| Formula | Space group | System | Theory | Result |
|---|---|---|---|---|
| ordered W₀.₅Mo₀.₅Ru₂Ir | Amm2 | - | PBEsol | room-temperature resistivity 13.7 uOhm cm |
| Zr₂N₂Se | P-3m1 | - | r²SCAN | ΔEf -1.92 eV/atom |
| ordered Mg₀.₄Zn₀.₆S₀.₆Te₀.₄ | R3m | +1% uniaxial deformation along [1-100] | HSE06 | theoretical bandgap 1.53 eV |
| Mo₂P₃ | P-6m2 | +0.75% (0001) biaxial strain | HISS | mean density of states in a window of roughly ±0.2 eV centred on EF 0.131 states/eV per atom; energy difference ΔE with respect to the unstrained lattice 1.765 meV atom⁻¹; average in-plane stress (tensile positive) 2.471 GPa |
| LaFe2Al | R-3m | - | PET-OMat-S (machine-learned potential) | V/N 19.5 A^3/atom |
| LiSnAs | R-3m | -2% biaxial strain in the (10-10) plane | PBEsol | theoretical bandgap 0.00 eV |
| ordered Hf₀.₅Zr₁.₅Au | P4mm | - | HISS | V/N 21.0 A^3/atom |
| Rb2AuBr | R-3m | - | GAM | effective mass of electrons 0.39 mₑ |